Simulation summary

OsLaCaO6 (P312)
functional: r2SCAN
net magnetization: 0.1 μB/atom